Simulation summary

[hybrid DFT (HSE06)] GaAl5P5As (P3m1): calculated bandgap = 1.96 eV
[hybrid DFT (HSE06)] Au2MoO4 (Fd-3m): calculated bandgap = 1.98 eV
[M08-SO] orthorhombic FeSi2, pressure: 2 GPa: calculated bandgap = 3.81 eV; vs experiment: FeSi2 (β, Cmce) at ambient pressure: band gap = 0.87 eV (pseudo-direct, approximate)
[HSE06+D3(BJ)] C8H4Cl2N2 (C2/c), pressure: 4 GPa: calculated bandgap = 2.95 eV
[r2SCAN+rVV10] CdTeMoO6 (P-421m), +3% uniaxial strain along [110]: calculated bandgap = 3.37 eV; vs experiment: unstrained CdTeMoO6 (tetragonal, P-421m): band gap = 3.59 eV
[DFT (LDA)] Nb3Ta5 (P4/mmm), on the lattice of V3Ta5: calculated bandgap = 0.00 eV
[TASK] InSe (C2/m), -0.5% biaxial strain parallel to (100): calculated bandgap = 2.04 eV; vs experiment: unstrained InSe (phase not stated): band gap = 1.25 eV
[HSE06+D3(BJ)] C6H5N3OS (P21), pressure: 6 GPa: calculated bandgap = 2.95 eV
[DSH] C6Cl4O2 (P21/c): calculated bandgap = 4.36 eV
[hybrid DFT (HSE06)] Ca2AuCu4As3 (P-4m2), +1.2% biaxial strain parallel to (001): calculated bandgap = 0.00 eV
[RS-DDH] C8H6N2O2S4 (P-1): calculated bandgap = 2.42 eV
[HSE06+D3(BJ)] C7H9NO2S (P1), +0.75% biaxial strain parallel to (100): calculated bandgap = 5.13 eV